Calculated properties

1. 4H-SiC (P63mc) with a substitutional Mn concentration of 3.0×10²¹/cm³ (6.25% of C lattice sites), supercell with periodic neutral dopants, hexagonal site, 4 nearest-neighbour Si, lattice vectors of the undoped host (r2SCAN), site symmetry m, scalar-relativistic (no SOC): DFT-r2SCAN (remark: not checked against measurements; another form is close in energy, and other methods may prefer it) computed mean energy of the fourth-lowest minority-spin impurity band in the gap (above the valence band edge) 1.74 eV, computed bottom of the fourth-lowest minority-spin impurity band in the gap (above the valence band edge) 1.38 eV, computed top of the fourth-lowest minority-spin impurity band in the gap (above the valence band edge) 1.94 eV, filling of the fourth-lowest minority-spin impurity band in the gap 100 %, share on Mn of the fourth-lowest minority-spin impurity band in the gap 75 %, share on Mn's neighbors of the fourth-lowest minority-spin impurity band in the gap 9.0 %